Simulation summary

We ran r2SCAN meta-GGA on Ca2PtIrO6 (space group C2/m) and found that its mean spins with what they induce (Ir) is 1 μB.